Calculated properties

[HSE] Ac3Si2S8I (C2/c, monoclinic), silicon vacancy (VSi) (remark: further charges may be stable): transition level above valence band (+4/+2) = 0.14 eV, transition level below conduction band (+4/+2) = 3.87 eV, transition level above valence band (+2/0) = 1.50 eV, transition level below conduction band (+2/0) = 2.50 eV, transition level above valence band (0/-2) = 1.92 eV, transition level below conduction band (0/-2) = 2.09 eV